Calculated properties

## Ce₂K₂Se₅ (Cmce)
r²SCAN+rVV10 results
net magnetization: 0.00 Bohr magnetons per atom